First-principles data

Q: What does DD-r2SCAN give for a B_N center in h-boron nitride [#194] (total magnetization (μB): 1 for q = +1, 0 for q = 0) (remark: one vibration describes it poorly; such values missed their lab check)?
A: The HR factor, q = +1, starting at the q = 0 geometry is 20, the effective vibrational energy ħΩ of the charge +1 state along the +1/0 configuration coordinate is 30 meV, the HR factor, q = 0, starting at the q = +1 geometry is 93, the effective vibrational energy ħΩ of the charge 0 state along the +1/0 configuration coordinate is 16 meV and the luminescence band width at 0 K for capture of an electron by the defect with charge +1 is 0.39 eV.

Q: What does HISS give for the (C_O + Va_O) complex in β-gallium oxide [#12] (first O site 3-coordinate by Ga, mean 1.91 Å, second O site 4-coordinate by Ga, mean 2.01 Å, spin-only moments 0 μB (charge 0) and 1 μB (charge -1)) (remark: one charge is never the lowest (negative U); one vibration describes it poorly; such values missed their lab check)?
A: The HR factor, q = 0, starting at the q = -1 geometry is 99, the effective vibrational energy ħΩ of the charge 0 state along the 0/-1 configuration coordinate is 16 meV and the effective vibrational energy ħΩ of the charge -1 state along the 0/-1 configuration coordinate is 24 meV.